DFT results

| compound | symmetry | system | functional | isotropic ¹³C hyperfine coupling a [MHz] | axial ¹³C hyperfine coupling b (A∥ = a + 2b) [MHz] | net spin on the atom (in its Voronoi cell) [electrons] | net s spin on the atom (in its PAW sphere) [electrons] | net p spin on the atom (in its PAW sphere) [electrons] |
|---|---|---|---|---|---|---|---|---|
| 4H-SiC | P63mc | Al on Si's site next to Cl on C's site, 4H polytype, charge +1, spin 1/2, on the hexagonal site of C and the hexagonal site of Si, about Cs symmetry, nucleus: C with 4 Si at 1.86 to 1.90 Å, 4.37 Å from the atom with the most spin, mean of 2 alike | HSE06 | 23.5 | 1.10 | 0.013 | 0.004 | 0.005 |
| cubic diamond (C) | - | pair made of the vacancy and substitutional Si (VC–SiC), charge +1, spin 1/2, about C2h symmetry, nucleus: C with 4 C at 1.52 to 1.55 Å, 1.52 Å from the atom with the most spin, mean of 4 alike | HSE06 | -5.01 | 2.13 | 0.008 | -0.001 | 0.005 |